r2SCAN+rVV10 run on ScNiSn (P-62m, no. 189), (10-10) surface plane, thickness t = 12.3 Å finished: density of states within about 0.2 eV of the Fermi energy = 0.584 states/eV per atom
r2SCAN+SOC run on Rh5Al (Cmmm, no. 65), (0 1 0) surface plane, thickness t = 11.4 Å finished: density of states within about 0.2 eV of the Fermi energy = 1.095 states/eV per atom